DFT results

When gaseous TePh2 (name: diphenyltellurium) is calculated with B2GP-PLYP-D3(BJ)//ωB97X-D3(BJ) (remark: not checked against measurements), the IE_v is 7.37 eV and the adiabatic ionization potential is 7.29 eV. When the reaction Si-H* + TaF5 → Si-TaF4* + HF (ligand exchange on a hydrogen-ended surface) on H:Si(100)-2×1 with both atoms of every dimer singly terminated (1.18 nm² supercell) is calculated with RPBE//r²SCAN+rVV10 (remark: not checked against measurements), the barrier height ΔE‡ referenced to the adsorbed reactant state is 1.67 eV, the ΔE‡ relative to separated reactants is 1.95 eV, the back-reaction barrier from the surface-bound products is 0.39 eV and the maximum rise in energy from any state to a later one on the full reaction and desorption profile is 1.95 eV.